HSE06 hybrid DFT run on Ge dangling bond (backed by two O and one Ge) with B in place of the Ge near the interface of GeO2 on Ge(001) (model 2), within non-crystalline GeO2, 1.2 Å from interface no. 1 (remark: one site in one model; shallow levels aren't counted) finished: stable charge across the gap of Ge = 0.00 e